First-principles data

tetragonal Rh₂VNb₅ [P4̄m2] by DFT-r2SCAN -> formation energy -0.29 eV/atom
monoclinic UCdNa₄O₆ [C2/m] by DFT-r2SCAN -> mean Bader basin volume (Na) 7.8 Å³, mean Bader basin volume (Cd) 15.6 Å³, mean Bader basin volume (U) 14.2 Å³, mean Bader basin volume (O) 15.5 Å³
hexagonal Cr₄GeAsN₂ [P6̄m2] by DFT-r2SCAN -> shear modulus 91.2 GPa, Young's modulus 229 GPa, Poisson ratio 0.26, density 6.67 g/cm³, hydrostatic bulk modulus 158 GPa, universal anisotropy index 0.02
cubic IrCeNaH₆ [F4̄3m] by DFT-r2SCAN -> permittivity at 633 nm (ε1) 1.6, permittivity at 633 nm (ε2) 4.3
Cs2NiAtO6 [C2/m] by r2SCAN+U -> sizes of spin moments (with spin-orbit coupling, Ni) 0.96 μB
monoclinic ULaCs₂Se₄ [P2/m] by r2SCAN+rVV10 -> magnetic moment 0.38 μB/atom
rhombohedral TlNa₃F₆ [R3̄] by DFT-r2SCAN -> r2SCAN gap without the coupling 4.29 eV
orthorhombic Cu₃MgSr₃ [Cmcm] by DFT-r2SCAN -> resistivity times mean free path along worst axis 37.5 ×10⁻¹⁶ Ω m²
Sc3PdAg2 [P4/mmm] by DFT-r2SCAN -> width of hyperbolic range 0.00 eV, mean interband ε2 from 800 to 2500 nm 14
rhombohedral Ho₃CeK₄O₈ [R3̄m] by DFT-HSE06 (remark: 4f moments left out) -> sizes of the largest moments within atomic spheres (Ce) 0.92 μB
monoclinic TlNa₄F₅ [C2/m] by DFT-r2SCAN -> field gradient Vzz (Tl) -7.37 ×10²¹ V/m², field gradient's asymmetry (Tl) 0.28
orthorhombic CuPtPdMg [Pmmm] by DFT-r2SCAN -> calculated band gap with spin-orbit coupling 0.00 eV
Y3RhPt2InSn2 [Amm2] by DFT-r2SCAN -> interband ε2 (0.5 eV) 22, interband ε2 (0.75 eV) 15, interband ε2 (1 eV) 13, interband ε2 (1.25 eV) 16, interband ε2 (1.5 eV) 17, interband ε2 (2 eV) 18
monoclinic FeCuAgF₆ [C2/c] by r2SCAN+U -> electron effective mass 44.00 m_e
monoclinic Rb₂ZnC₂O₆ [C2/m] by DFT-HSE06 -> calculated band gap 4.82 eV
orthorhombic V₂FeO₅ [Cmcm] by r2SCAN+U -> elastic constant (C11) 363 GPa, elastic constant (C12) 161 GPa, elastic constant (C13) 136 GPa, elastic constant (C22) 299 GPa, elastic constant (C23) 108 GPa, elastic constant (C33) 279 GPa